DFT results

amorphous phase of InGaZnO₄ (3 K/ps quench), In atom (bonded to 5 O at 2.04 to 2.31 Å), defect-free, melt-quenched sample 7 by LAK on r²SCAN geometries (remark: such values missed their lab check, which had only other elements; a learned potential made the glass) → C_Q (e²qQ/h) of ¹¹⁵In 289 MHz